Q: What does r2SCAN + a Boltzmann size-effect model give for SnTi2C MAX phase [P63/mmc] (grain-boundary-free, perfectly rough surfaces (p = 0), orientationally averaged) (remark: not checked against measurements; its bulk resistivity comes from a calculation that missed its lab check)?
A: The 295 K resistivity of a 5 nm-thick film is 32.7 μΩ·cm, the 295 K resistivity of a 10 nm-thick film is 24.6 μΩ·cm, the 295 K resistivity of a 20 nm-thick film is 20.4 μΩ·cm and the 295 K resistivity of a 50 nm-thick film is 17.9 μΩ·cm.

Task: estimate the r2SCAN + a Boltzmann size-effect model result for NbS [P-6m2] ((0001) top surface, current along [11-20], single crystal with fully diffuse surfaces) (remark: not checked against measurements; its bulk resistivity comes from a calculation that missed its lab check).
Answer: 295 K resistivity of a 5 nm-thick film 34.5 μΩ·cm, 295 K resistivity of a 10 nm-thick film 28.7 μΩ·cm and 295 K resistivity of a 20 nm-thick film 25.8 μΩ·cm

Task: estimate the r2SCAN + a Boltzmann size-effect model result for CaCo2Si2 [I4/mmm] ((001) top surface, current along [100], single crystal with fully diffuse surfaces) (remark: not checked against measurements; its bulk resistivity comes from a calculation that missed its lab check).
Answer: 295 K resistivity of a 5 nm-thick film 35.1 μΩ·cm, 295 K resistivity of a 10 nm-thick film 25.2 μΩ·cm and 295 K resistivity of a 20 nm-thick film 19.6 μΩ·cm

Q: What does r2SCAN + a Boltzmann size-effect model give for ZrSi2 [Cmcm] ((110) top surface, current in that plane and perpendicular to [001], single crystal with fully diffuse surfaces) (remark: not checked against measurements; its bulk resistivity comes from a calculation that missed its lab check)?
A: The 295 K resistivity of a 5 nm-thick film is 71.2 μΩ·cm, the 295 K resistivity of a 10 nm-thick film is 52.9 μΩ·cm and the 295 K resistivity of a 20 nm-thick film is 42.7 μΩ·cm.

Q: What does r2SCAN + a Boltzmann size-effect model give for CsCl-type AlRh ((110) surface orientation, [001] transport direction, no grain boundaries, purely diffuse surface scattering) (remark: not checked against measurements; its bulk resistivity comes from a calculation that missed its lab check)?
A: The 295 K resistivity of a 5 nm-thick film is 16.2 μΩ·cm, the 295 K resistivity of a 10 nm-thick film is 11.5 μΩ·cm and the 295 K resistivity of a 20 nm-thick film is 8.60 μΩ·cm.

Q: What does r2SCAN + a Boltzmann size-effect model give for AlV2C MAX phase [P63/mmc] (single-crystalline, (10-10) top surface, in-plane current with I ⟂ [-12-10], specularity parameter p = 0 at all surfaces) (remark: not checked against measurements; its bulk resistivity comes from a calculation that missed its lab check)?
A: The 295 K resistivity of a 5 nm-thick film is 96.6 μΩ·cm, the 295 K resistivity of a 10 nm-thick film is 78.8 μΩ·cm and the 295 K resistivity of a 20 nm-thick film is 69.3 μΩ·cm.

Q: What does r2SCAN + a Boltzmann size-effect model give for B2 AgSc (single-crystalline, (110) top surface, in-plane current with I ⟂ [001], specularity parameter p = 0 at all surfaces) (remark: not checked against measurements; its bulk resistivity comes from a calculation that missed its lab check)?
A: The 295 K resistivity of a 5 nm-thick film is 34.6 μΩ·cm, the 295 K resistivity of a 10 nm-thick film is 26.3 μΩ·cm and the 295 K resistivity of a 20 nm-thick film is 22.4 μΩ·cm.

Q: What does RPBE + a Boltzmann size-effect model give for rhombohedral Pd3Ca2Ge [R-3m] (grain-boundary-free, perfectly rough surfaces (p = 0), orientationally averaged) (remark: not checked against measurements; its bulk resistivity comes from a calculation that missed its lab check)?
A: The 295 K resistivity of a 5 nm-thick film is 38.4 μΩ·cm, the 295 K resistivity of a 10 nm-thick film is 27.7 μΩ·cm, the 295 K resistivity of a 20 nm-thick film is 21.9 μΩ·cm and the 295 K resistivity of a 50 nm-thick film is 18.2 μΩ·cm.

Task: estimate the RPBE + a Boltzmann size-effect model result for AlB2-type NbB2 [P6/mmm] (averaged over orientations, single crystal with fully diffuse surfaces) (remark: not checked against measurements; its bulk resistivity comes from a calculation that missed its lab check).
Answer: 295 K resistivity of a 5 nm-thick film 15.8 μΩ·cm, 295 K resistivity of a 10 nm-thick film 12.8 μΩ·cm, 295 K resistivity of a 20 nm-thick film 11.3 μΩ·cm and 295 K resistivity of a 50 nm-thick film 10.4 μΩ·cm

Task: estimate the r2SCAN + a Boltzmann size-effect model result for tetragonal Cu2ScSi2 [I4/mmm] (single-crystalline, (100) top surface, in-plane current with I ⟂ [010], specularity parameter p = 0 at all surfaces) (remark: not checked against measurements; its bulk resistivity comes from a calculation that missed its lab check).
Answer: 295 K resistivity of a 5 nm-thick film 27.5 μΩ·cm, 295 K resistivity of a 10 nm-thick film 19.5 μΩ·cm and 295 K resistivity of a 20 nm-thick film 15.1 μΩ·cm

Q: What does PBEsol + a Boltzmann size-effect model give for L12 Ir3Zr [Pm-3m] (grain-boundary-free, perfectly rough surfaces (p = 0), orientationally averaged) (remark: not checked against measurements; its bulk resistivity comes from a calculation that missed its lab check)?
A: The 295 K resistivity of a 5 nm-thick film is 17.9 μΩ·cm, the 295 K resistivity of a 10 nm-thick film is 14.0 μΩ·cm, the 295 K resistivity of a 20 nm-thick film is 11.9 μΩ·cm and the 295 K resistivity of a 50 nm-thick film is 10.6 μΩ·cm.

Q: What does RPBE + a Boltzmann size-effect model give for D011 NiAl3 (grain-boundary-free, perfectly rough surfaces (p = 0), orientationally averaged) (remark: not checked against measurements; its bulk resistivity comes from a calculation that missed its lab check)?
A: The 295 K resistivity of a 5 nm-thick film is 29.4 μΩ·cm, the 295 K resistivity of a 10 nm-thick film is 21.9 μΩ·cm, the 295 K resistivity of a 20 nm-thick film is 17.9 μΩ·cm and the 295 K resistivity of a 50 nm-thick film is 15.4 μΩ·cm.

Q: What does r2SCAN + a Boltzmann size-effect model give for tetragonal Co2ZrSi2 [I4/mmm] ((100) surface orientation, [010] transport direction, no grain boundaries, purely diffuse surface scattering) (remark: not checked against measurements; its bulk resistivity comes from a calculation that missed its lab check)?
A: The 295 K resistivity of a 5 nm-thick film is 31.6 μΩ·cm, the 295 K resistivity of a 10 nm-thick film is 24.6 μΩ·cm and the 295 K resistivity of a 20 nm-thick film is 20.7 μΩ·cm.

Q: What does RPBE + a Boltzmann size-effect model give for delta-Al3Pd2 (grain-boundary-free, perfectly rough surfaces (p = 0), orientationally averaged) (remark: not checked against measurements; its bulk resistivity comes from a calculation that missed its lab check)?
A: The 295 K resistivity of a 5 nm-thick film is 20.7 μΩ·cm, the 295 K resistivity of a 10 nm-thick film is 14.5 μΩ·cm, the 295 K resistivity of a 20 nm-thick film is 11.0 μΩ·cm and the 295 K resistivity of a 50 nm-thick film is 8.69 μΩ·cm.

Q: What does r2SCAN + a Boltzmann size-effect model give for fcc Ca (grain-boundary-free, perfectly rough surfaces (p = 0), orientationally averaged)?
A: The 295 K resistivity of a 5 nm-thick film is 17.2 μΩ·cm, the 295 K resistivity of a 10 nm-thick film is 12.0 μΩ·cm, the 295 K resistivity of a 20 nm-thick film is 9.11 μΩ·cm and the 295 K resistivity of a 50 nm-thick film is 7.21 μΩ·cm.

Q: What does r2SCAN + a Boltzmann size-effect model give for CrB-type YSi [Cmcm] ((100) top surface, current in that plane and perpendicular to [001], single crystal with fully diffuse surfaces) (remark: not checked against measurements; its bulk resistivity comes from a calculation that missed its lab check)?
A: The 295 K resistivity of a 5 nm-thick film is 57.2 μΩ·cm, the 295 K resistivity of a 10 nm-thick film is 47.8 μΩ·cm and the 295 K resistivity of a 20 nm-thick film is 42.8 μΩ·cm.

Task: estimate the r2SCAN + a Boltzmann size-effect model result for trigonal Al3Pt2 [P-3m1] ((10-10) surface orientation, [-12-10] transport direction, no grain boundaries, purely diffuse surface scattering) (remark: not checked against measurements; its bulk resistivity comes from a calculation that missed its lab check).
Answer: 295 K resistivity of a 5 nm-thick film 17.1 μΩ·cm, 295 K resistivity of a 10 nm-thick film 11.8 μΩ·cm and 295 K resistivity of a 20 nm-thick film 8.63 μΩ·cm

Q: What does r2SCAN + a Boltzmann size-effect model give for L10 ZnPd (grain-boundary-free, perfectly rough surfaces (p = 0), orientationally averaged) (remark: not checked against measurements; its bulk resistivity comes from a calculation that missed its lab check)?
A: The 295 K resistivity of a 5 nm-thick film is 15.3 μΩ·cm, the 295 K resistivity of a 10 nm-thick film is 10.1 μΩ·cm, the 295 K resistivity of a 20 nm-thick film is 7.19 μΩ·cm and the 295 K resistivity of a 50 nm-thick film is 5.30 μΩ·cm.

Task: estimate the r2SCAN + a Boltzmann size-effect model result for orthorhombic NiSi [Pmmn] ((100) top surface, current along [010], single crystal, fully diffuse surfaces, setting with a < b) (remark: not checked against measurements; its bulk resistivity comes from a calculation that missed its lab check).
Answer: 295 K resistivity of a 5 nm-thick film 21.7 μΩ·cm, 295 K resistivity of a 10 nm-thick film 16.7 μΩ·cm and 295 K resistivity of a 20 nm-thick film 13.8 μΩ·cm

Task: estimate the r2SCAN + a Boltzmann size-effect model result for tetragonal Cu2CaSi2 [I4/mmm] (single-crystalline, (110) top surface, in-plane current with I ⟂ [1-11], specularity parameter p = 0 at all surfaces) (remark: not checked against measurements; its bulk resistivity comes from a calculation that missed its lab check).
Answer: 295 K resistivity of a 5 nm-thick film 19.9 μΩ·cm, 295 K resistivity of a 10 nm-thick film 14.5 μΩ·cm and 295 K resistivity of a 20 nm-thick film 11.6 μΩ·cm

Task: estimate the r2SCAN + a Boltzmann size-effect model result for orthorhombic Pd2MgCa2 [Immm] (single-crystalline, (111) top surface, in-plane current with I ⟂ [1-10], specularity parameter p = 0 at all surfaces) (remark: not checked against measurements; its bulk resistivity comes from a calculation that missed its lab check).
Answer: 295 K resistivity of a 5 nm-thick film 24.6 μΩ·cm, 295 K resistivity of a 10 nm-thick film 16.9 μΩ·cm and 295 K resistivity of a 20 nm-thick film 12.6 μΩ·cm

Q: What does r2SCAN + a Boltzmann size-effect model give for tetragonal MoSi2 (grain-boundary-free, perfectly rough surfaces (p = 0), orientationally averaged) (remark: not checked against measurements; its bulk resistivity comes from a calculation that missed its lab check)?
A: The 295 K resistivity of a 5 nm-thick film is 69.9 μΩ·cm, the 295 K resistivity of a 10 nm-thick film is 45.1 μΩ·cm, the 295 K resistivity of a 20 nm-thick film is 31.1 μΩ·cm and the 295 K resistivity of a 50 nm-thick film is 21.9 μΩ·cm.

Task: estimate the r2SCAN + a Boltzmann size-effect model result for B2 BeCu (single-crystalline, (110) top surface, in-plane current with I ⟂ [001], specularity parameter p = 0 at all surfaces) (remark: not checked against measurements; its bulk resistivity comes from a calculation that missed its lab check).
Answer: 295 K resistivity of a 5 nm-thick film 9.34 μΩ·cm, 295 K resistivity of a 10 nm-thick film 6.88 μΩ·cm and 295 K resistivity of a 20 nm-thick film 5.39 μΩ·cm

Q: What does r2SCAN + a Boltzmann size-effect model give for IrO2 [P42/mnm] (averaged over orientations, single crystal with fully diffuse surfaces) (remark: not checked against measurements; its bulk resistivity comes from a calculation that missed its lab check)?
A: The 295 K resistivity of a 5 nm-thick film is 20.4 μΩ·cm, the 295 K resistivity of a 10 nm-thick film is 14.9 μΩ·cm, the 295 K resistivity of a 20 nm-thick film is 11.9 μΩ·cm and the 295 K resistivity of a 50 nm-thick film is 9.99 μΩ·cm.